Simulation summary

Q: What does BEEF-vdW on rescaled rev-vdW-DF2 geometries give for Rh substituting for one Ni atom at a depth of 1.4 Å in Al-terminated NiAl(100) (remark: the same calculation in rev-vdW-DF2 missed its lab check on pure metals; the clean slab may be magnetic)?
A: The E_f(Rh_Ni) vs. solid Rh and FM bulk Ni is -0.74 eV.